Computed values

Task: estimate the PBEsol result for BaRu2BiP [I4mm].
Answer: lowest optical phonon frequency at Γ (imaginary shown as negative) 80.58 cm-1

Task: estimate the r2SCAN+D3(BJ) result for C₁₀H₈Br₂Fe [P2₁] (at 2 GPa).
Answer: lowest optical phonon frequency at Γ (imaginary shown as negative) 41.77 cm-1

Task: estimate the LDA result for KGaOSe [Pmm2].
Answer: lowest optical phonon frequency at Γ (imaginary shown as negative) 58.92 cm-1

Q: What does MACE-MPA-0 (machine-learned potential) give for Lu2AlNbO7 [Cm]?
A: The lowest optical phonon frequency at Γ (imaginary shown as negative) is 87.48 cm-1.

Q: What does SevenNet-l3i5 (machine-learned potential) give for Co₃Ni [Pmmn]?
A: The lowest optical phonon frequency at Γ (imaginary shown as negative) is 92.51 cm-1.

Q: What does PET-OMat-S (machine-learned potential) give for HfVN2 [Pmmn] (remark: not the ground state)?
A: The lowest optical phonon frequency at Γ (imaginary shown as negative) is -212.5 cm-1.

Task: estimate the PET-OMat-S (machine-learned potential) result for CoNiRu₆ [Cmmm].
Answer: lowest optical phonon frequency at Γ (imaginary shown as negative) -213.3 cm-1

Task: estimate the PBEsol result for ReNi₇ [Fm3̄m].
Answer: lowest optical phonon frequency at Γ (imaginary shown as negative) 105.6 cm-1

Q: What does PET-MAD-S 1.6 (machine-learned potential) give for Cd2Be6S5Te3 [P3m1]?
A: The lowest optical phonon frequency at Γ (imaginary shown as negative) is 22.36 cm-1.

Q: What does PET-OMat-S (machine-learned potential) give for LaFeAl4 [Pmma]?
A: The lowest optical phonon frequency at Γ (imaginary shown as negative) is 93.47 cm-1.

Task: estimate the PET-OMat-S (machine-learned potential) result for Lu₂GeTe [I4̄2d].
Answer: lowest optical phonon frequency at Γ (imaginary shown as negative) 20.36 cm-1

Q: What does PBEsol give for SrAuSe₂ [C2/m] (remark: doubtful: the cells may differ in a second way, such as a distortion that only some of them made, so their differences needn't come from the stated change)?
A: The lowest optical phonon frequency at Γ (imaginary shown as negative) is 44.56 cm-1.